Mg4Au3Ga (P4/mmm)
functional: BEEF-vdW
DOS near EF (about ±0.4 eV): 0.282 states/eV per atom

(010)-oriented Sc2Ru3Al surface (Cmmm, orthorhombic), 19.7 Å slab
functional: r2SCAN meta-GGA
surface formation energy: 2.05 J/m^2

Ni3Ti-type TiPd3, tin substituting for titanium (site 2 of 2), 1 out of 12
functional: PET-MAD-S 1.6 (machine-learned potential)
energy of substitution: 0.58 eV

InGa2Al2BAs6 (Cm, monoclinic)
functional: HSE06 hybrid DFT
calculated energy gap: 0.82 eV

Eu2Ca4Sn5Pb3 (C2, monoclinic)
functional: DFT (PBEsol)
V/N: 30.6 Å³/atom

Cs2PdTe2 (Pbam)
functional: DFT (PBEsol)
⟨ε∞⟩: 7.760
n_avg (long-wavelength limit, mean over directions): 2.786

Ba4MnNi3As4N2 (P1, triclinic)
functional: r2SCAN meta-GGA
remark: doubtful
average Mn nearest-neighbor distance: 1.781 Å

diantimony trisulfide (P21/m, monoclinic), atomically thin sheet, number of layers: 1
functional: r2SCAN+D3(BJ)
enthalpy of formation: -0.22 eV per atom

alpha-ThSi2-type lanthanum digermanide (I41/amd, tetragonal)
functional: DFT-LDA
DOS near EF (about ±0.4 eV): 0.401 states/eV per atom

PdCu8 (I4/mmm), (100) surface, 7.6 Å film
functional: EAM (force field)
surface formation energy: 1.71 J/m^2

InGa4As2Sb3 (F222, orthorhombic), zinc substituting for gallium (site 2 of 2), 1 out of 12
functional: HSE06 hybrid DFT
remark: doubtful: it includes the strain energy of another functional's geometry
energy of substitution: 0.68 eV

Mg5RhAg (P4/mmm, tetragonal), neutral silver interstitial, 28-atom cell, chemical potentials of the pure elements
functional: MACE-MPA-0 (machine-learned potential)
E_f: -0.80 eV

Fe2AlCd11 (Cm, monoclinic)
functional: DFT (PBEsol)
V/N: 19.2 Å³/atom

V6IrNi (Pm-3, cubic)
functional: DFT-LDA
DOS near EF (about ±0.4 eV): 1.044 states/eV per atom

chromium oxytrifluoride (P41, tetragonal), neutral fluorine monovacancy (site 2 of 3), 40-atom cell, chemical potentials of the pure elements
functional: rVV10
remark: doubtful: it includes the strain energy of another functional's geometry
E_f: 3.01 eV

Mo2IrCo (P4/mmm), Mn substituting for Co, 1 in 8
functional: HSE06 hybrid DFT
DOS near EF (about ±0.4 eV): 0.512 states/eV per atom

(11-20)-oriented Co2Pd3Ni2 surface (R3m, rhombohedral), 6.5 Å slab
functional: SOGGA
magnetic moment: 0.90 Bohr magnetons per atom

cobalt pyroborate (P-1, triclinic), nitrogen substituting for oxygen (site 5 of 5), 1 out of 20
functional: HSE06 hybrid DFT
lattice parameter a: 3.189 Å
lattice constant b: 6.152 Å
unit-cell parameter c: 9.206 Å
mean nearest-neighbor distance dNN of the dopant site: 1.420 Å
change in cell volume per atom: -0.343 %

YRuP (P-62m), neutral H interstitial, 27-atom cell
functional: HSE06 hybrid DFT
DOS near EF (about ±0.4 eV): 0.245 states/eV per atom

YGa3Al2 (P-3m1, trigonal)
functional: r2SCAN meta-GGA
V/N: 18.5 Å³/atom

Rh2CuSi (P4/mmm, tetragonal), indium substituting for silicon, 1 out of 8
functional: HSE06 hybrid DFT
DOS near EF (about ±0.4 eV): 0.316 states/eV per atom

Sc2ZrPd (P4/mmm), (110) surface, 7.0 Å film
functional: HISS
WF: 3.37 eV

Co6HfTi2Si6 (Fmmm, orthorhombic)
functional: r2SCAN+rVV10
DOS near EF (about ±0.4 eV): 0.510 states/eV per atom

(10-10)-oriented ScCo2 surface (P63/mmc, hexagonal), 4.1 Å slab
functional: HSE06 hybrid DFT
spin polarisation near the Fermi level: 40.93 %
highest spin moment of any atom: 1.983 Bohr magnetons

K3Ag3Sb2 (R-3m, rhombohedral)
functional: r2SCAN meta-GGA
lattice parameter a: 6.150 Å
unit-cell parameter c: 22.79 Å

Ba4As2O (I4mm), (100) surface, 10.1 Å film
functional: vdW-DF-cx
E_vac − E_CBM: 0.37 eV

Ge3Sn2SiN8 (Pm, monoclinic), bismuth substituting for tin (site 1 of 2), 1 out of 4
functional: r2SCAN meta-GGA
energy of substitution: 3.43 eV

Mg5CuO6 (C2/m, monoclinic), gold substituting for copper, 1 out of 4
functional: HSE06 hybrid DFT
calculated gap between the highest occupied and lowest unoccupied levels: 2.329 eV
highest spin moment of any atom: 0.754 Bohr magnetons

(110)-oriented NaCaCoH6 surface (F-43m, cubic), 9.8 Å slab
functional: SevenNet-0 (machine-learned potential)
surface formation energy: 0.37 J/m^2

Sr2BiF2 (I4/mmm, tetragonal), neutral bismuth interstitial, 25-site supercell
functional: HSE06 hybrid DFT
DOS near EF (about ±0.4 eV): 0.119 states/eV per atom

(001)-oriented TaRh surface (Pmma, orthorhombic), 9.6 Å slab
functional: DFT (PBEsol)
WF: 4.68 eV

6R-tantalum disulphide, calcium substituting for tantalum (site 2 of 2), 1 out of 8
functional: PET-MAD-S 1.6 (machine-learned potential)
remark: doubtful: it includes the strain energy of another functional's geometry
energy of substitution: 1.01 eV